Computed values

Crystal; Symmetry; Case; Theory; Remark; Isotropic component of the ⁹¹Zr hyperfine tensor [MHz]
m-ZrO2; -; La-on-Zr substitution, charge 0, spin 1/2, about C1 symmetry, nucleus: Zr with 7 O at 2.03 to 2.33 Å, 3.93 Å from the atom with the most spin; r2SCAN on HSE06 geometries; "a lower, rearranged state exists; the isotropic part is numerically unsure by about 3 MHz; the isotropic part lacks core polarization; in a test radical the isotropic part was over 25% off the all-electron value"; -4.37
HfZrO4; Pc; defect pair of the O self-interstitial and the O self-interstitial, polar orthorhombic phase, Hf and Zr in alternate (001) planes, charge -1, spin 1/2, about C1 symmetry, nucleus: Zr with 9 O at 2.04 to 2.82 Å, 2.1 Å from the atom with the most spin; r2SCAN on HSE06 geometries; "this charge is never the stable one; the isotropic part is numerically unsure by about 3 MHz; the isotropic part lacks core polarization; in a test radical the isotropic part was over 25% off the all-electron value"; 14.1